Calculated properties

tetragonal ordered Sc0.5In0.5N in P4/mmm by PBE -> ΔE relative to the R-3m configuration 35.03 meV atom⁻¹
cubic ordered Sr0.5Ca0.5F2 in Fd-3m by WC (remark: doubtful: it includes the strain energy of another functional's geometry) -> ΔE relative to the R-3m configuration 0.256 meV atom⁻¹
cubic TaZrC2 in Fd-3m by MACE-MPA-0 (machine-learned potential) -> ΔE relative to the R-3m configuration -1.908 meV atom⁻¹
orthorhombic ordered Ba0.5Sr0.5O in Imma, ordered variant in P-1 by PBEsol (remark: doubtful: it includes the strain energy of another functional's geometry) -> ΔE relative to the R-3m configuration 13.07 meV atom⁻¹
tetragonal ordered Hf0.5Zr0.5C in P4/mmm by RPBE (remark: doubtful: it includes the strain energy of another functional's geometry) -> ΔE relative to the R-3m configuration -0.034 meV atom⁻¹
cubic TaScC2 in Fd-3m by PBE (remark: doubtful: it includes the strain energy of another functional's geometry) -> ΔE relative to the R-3m configuration 0.125 meV atom⁻¹
L10 AgAu by EAM (force field) -> ΔE relative to the R-3m configuration 10.98 meV atom⁻¹
cubic Hf2CN in Fd-3m by PBE (remark: doubtful: it includes the strain energy of another functional's geometry) -> ΔE relative to the R-3m configuration 0.251 meV atom⁻¹
orthorhombic ordered Sn0.5Ge0.5Te in Imma by PET-OMAD-S (machine-learned potential) -> ΔE relative to the R-3m configuration 11.05 meV atom⁻¹
cubic NbVC2 in Fd-3m by WC (remark: doubtful: it includes the strain energy of another functional's geometry) -> ΔE relative to the R-3m configuration 0.493 meV atom⁻¹
MnNiS2 in P4/mmm by MACE-MPA-0 (machine-learned potential) -> ΔE relative to the R-3m configuration -10.43 meV atom⁻¹
tetragonal PdCo in P4/mmm by MEAM (force field) -> ΔE relative to the R-3m configuration -23.68 meV atom⁻¹
Nb2CN in Fd-3m by PET-OMat-S (machine-learned potential) -> ΔE relative to the R-3m configuration 0.714 meV atom⁻¹
TiNbC2 in Fd-3m by MS2 (remark: doubtful: it includes the strain energy of another functional's geometry) -> ΔE relative to the R-3m configuration 0.498 meV atom⁻¹
NaBiSe2 in Fd-3m by r²SCAN (remark: doubtful: it includes the strain energy of another functional's geometry) -> ΔE relative to the R-3m configuration 1.466 meV atom⁻¹
cubic PdPt in Fd-3m by LDA (remark: doubtful: it includes the strain energy of another functional's geometry) -> ΔE relative to the R-3m configuration 0.352 meV atom⁻¹
monoclinic InAg in C2/m by PBE (remark: doubtful: it includes the strain energy of another functional's geometry) -> ΔE relative to the R-3m configuration -2.512 meV atom⁻¹
CsCl-type FeCo by EAM (force field) (remark: doubtful: the cells may differ in a second way, such as a distortion that only some of them made, so their differences needn't come from the stated change) -> ΔE relative to the R-3m configuration -30.49 meV atom⁻¹
cubic ordered Mg0.5Zn0.5O in Fd-3m by r²SCAN -> ΔE relative to the R-3m configuration -0.136 meV atom⁻¹
L10 NiFe in P4/mmm by EAM (force field) -> ΔE relative to the R-3m configuration -167.2 meV atom⁻¹
cubic CoFeSi4 in Fd-3m by WC (remark: doubtful: it includes the strain energy of another functional's geometry) -> ΔE relative to the R-3m configuration 0.441 meV atom⁻¹
Sn2SSe in Fd-3m by PBEsol (remark: doubtful: it includes the strain energy of another functional's geometry) -> ΔE relative to the R-3m configuration -0.007 meV atom⁻¹
orthorhombic NiLiO2 in Imma by PET-OMat-S (machine-learned potential) -> ΔE relative to the R-3m configuration 15.18 meV atom⁻¹